* substitutional Mo impurity at a lattice site 2.2 Å beneath the (111) surface of Ir: r²SCAN+rVV10 on rescaled rev-vdW-DF2 geometries (remark: the same calculation in rev-vdW-DF2 missed its lab check on pure metals) E$_f$(Mo_Ir) with respect to solid Mo and Ir -1.82 eV, segregation energy relative to the equivalent site 4.4 Å below the surface (negative if this site is favored) -0.50 eV
* SiH$_2$CH$_3$(ads) → CH$_3$(ads) + SiH$_2$(ads) on mixed-terminated (Ni/Si) NiSi(111): rev-vdW-DF2 (remark: this method missed its lab check) E$_a$ from the adsorbed reactant 0.87 eV
* amorphous InGaZnO4, O atom (neighbours Ga at 1.97 Å (which has 5 O), Zn at 2.11 Å (5 O), In at 2.16 Å (5 O), In at 2.33 Å (4 O); 3.54 Å from the defect) at an O vacancy (charge 0; the missing O was bonded to 2 In, 1 Ga and 1 Zn; nearest metals In at 1.9 Å, Zn at 2.0 Å, Ga at 2.0 Å, In at 2.1 Å and Zn at 3.3 Å), 1 eV broadening, energy scale calibrated to ZnO's measured peak: r²SCAN with half a core hole (remark: such values missed their lab check; a learned potential made the glass) E$_{onset}$ (O K-edge, σ = 0.25 Mb) 531.76 eV, spectral centroid E$_c$ of the oxygen K-edge absorption in the range 528 to 548 eV 538.54 eV, photon energy of the 1st of 3 absorption maxima at the oxygen K edge 534.8 eV, photon energy of O K-edge absorption peak 2 of 3 541.9 eV, energy position of peak 3 of 3 in the O K-edge absorption spectrum 545.1 eV
* the gas-phase reaction Al(iBu)3 + HF → Al(iBu)2F + isobutane: r²SCAN-D4//PBE0-D3(BJ) (remark: not checked against measurements; the reactants first form a complex; the barrier from the reactants' complex may be much higher) ΔH‡ (298 K), one step, relative to separated reactants -37.9 kJ/mol
* Σ49 (853)[-111] symmetric tilt grain boundary in fcc Cu: r²SCAN + Landauer transport (remark: this method missed its lab check) resistance–area product (RA) 0.164 fΩ m², mean electron reflectance 15.8 %, conductance per area from the Landauer formula 0.9584 ×10¹⁵ S/m²
* polar orthorhombic (Pca21) ZrO$_2$ with Y on 3.12% of the cation sites and V on 3.12% of the cation sites, stress-free, one quasi-random Zr30YVO64 cell, single domain, axis 1 the long one and 3 along the polarization as counted from fluorite: HSE06 (remark: not checked against measurements) stiffness matrix element C44 81 GPa, stiffness matrix element C55 63 GPa, stiffness matrix element C66 103 GPa
* RP-phase Ca$_2$ZrO$_4$, (001) film at -2% biaxial strain, space group Pbca, the ideal Ruddlesden-Popper cell's axes a ≤ b: PBEsol on r²SCAN+rVV10 geometries (remark: not checked against measurements) avg. Ca Born effective charge (BEC, aa component) 2.31 e, mean Ca BEC along b 2.31 e, avg. Ca Born effective charge (BEC, cc component) 2.54 e, avg. Zr Born effective charge (BEC, aa component) 5.77 e, mean Zr BEC along b 5.77 e, avg. Zr Born effective charge (BEC, cc component) 4.84 e
* Y–Ce co-doped polar o-phase HfO$_2$ (Pca2_1) with Y on 12.5% and Ce on 6.25% of cation sites, compensated by vacancies on 3.12% of O sites, stress-free, one quasi-random Hf26Y4Ce2O62 cell, lowest unconstrained path found for polarization reversal in 32 formula units: PBEsol (remark: not checked against measurements; the polar phase is strongly distorted) ferroelectric switching barrier 65.2 meV per formula unit